DFT results

## CsGd2F7 (space group Cmmm)
DFT (r2SCAN) results
ΔEf: -4.11 eV atom⁻¹

## Cr2OF5 (space group Fdd2, no. 43)
r2SCAN+rVV10 results
ΔEf: -2.77 eV atom⁻¹

## NiTi3Si8 (space group P4/mmm, no. 123)
DFT (r2SCAN) results
ΔEf: -0.36 eV atom⁻¹

## Sc2O (space group R-3m, no. 166)
DFT (r2SCAN) results
ΔEf: -2.05 eV atom⁻¹

## InRu2Pu3 (space group P4/mmm, no. 123)
DFT (PBE) results
ΔEf: -0.16 eV atom⁻¹

## W4K3O13 (space group I4/mmm, no. 139)
r2SCAN+U results
ΔEf: -2.23 eV atom⁻¹

## SrZn2As2 (space group I4/mmm)
HSEsol results
ΔEf: -0.72 eV atom⁻¹

## RhNi5Co (space group Cm, no. 8)
DFT (r2SCAN) results
ΔEf: 0.00 eV atom⁻¹

## NaCaMo2O6 (space group Pmc21)
DFT (r2SCAN) results
ΔEf: -2.41 eV atom⁻¹

## Pd3Zn4 (space group C2/m)
DFT (r2SCAN) results
ΔEf: -0.49 eV atom⁻¹

## YTh2H6 (space group I4/mmm)
r2SCAN+rVV10 results
ΔEf: -0.67 eV atom⁻¹

## Li7VN4 (space group P-43m)
DFT (r2SCAN) results
ΔEf: -0.87 eV atom⁻¹

## Ta5S2 (space group I4/mmm, no. 139), NM calculation
r2SCAN+rVV10 results
ΔEf: -0.61 eV atom⁻¹

## Bi2Ba4O9 (space group P-3m1, no. 164)
DFT (r2SCAN) results
ΔEf: -2.11 eV atom⁻¹

## TlC4F (space group P1, no. 1)
r2SCAN+rVV10 results
ΔEf: -0.59 eV atom⁻¹

## MoCu3Cl6 (space group R-3, no. 148)
r2SCAN+rVV10 results
ΔEf: -0.78 eV atom⁻¹

## RuP4 (space group P-1, no. 2)
r2SCAN+rVV10 results
ΔEf: -0.53 eV atom⁻¹

## KSbSe2 (space group C2/c, no. 15)
optB86b-vdW results
ΔEf: -0.71 eV atom⁻¹

## Be2Pt3Y (space group P6/mmm, no. 191)
DFT (PBE) results
ΔEf: -0.98 eV atom⁻¹

## W3B (space group Pnma, no. 62)
DFT (PBE) results
ΔEf: -0.12 eV atom⁻¹

## MnUO7C (space group P2, no. 3)
r2SCAN+rVV10 results
ΔEf: -2.33 eV atom⁻¹

## BaBe2O3 (space group P6/mmm)
hybrid DFT (HSE06) results
ΔEf: -2.68 eV atom⁻¹

## AlBe2Cu2Zr (space group Cmmm, no. 65)
DFT (r2SCAN) results
ΔEf: -0.29 eV atom⁻¹

## CrAgF7 (space group Imma, no. 74)
r2SCAN+U results
ΔEf: -1.97 eV atom⁻¹

## CrNbGe (space group P-62m, no. 189)
DFT (r2SCAN) results
ΔEf: -0.30 eV atom⁻¹

## Rb2MnCl4 (space group P21/m)
DFT (PBE) results
ΔEf: -1.66 eV atom⁻¹

## TlAgS2 (space group I-42d)
r2SCAN+rVV10 results
ΔEf: -0.20 eV atom⁻¹

## NaSCN (space group Pnma, no. 62)
DFT (r2SCAN) results
ΔEf: -0.45 eV atom⁻¹
experimental value: formation enthalpy = -39.94 kcal/mol (298 K)

## WNiLaNaO6 (space group P21/m, no. 11)
r2SCAN+U results
ΔEf: -2.52 eV atom⁻¹

## Mo2VCrO6 (space group R3, no. 146)
r2SCAN+U results
ΔEf: -2.16 eV atom⁻¹

## ThTiGeO6 (space group Cm)
hybrid DFT (HSE06) results
ΔEf: -2.95 eV atom⁻¹

## PtThSi (space group I41md, no. 109)
DFT (r2SCAN) results
ΔEf: -1.26 eV atom⁻¹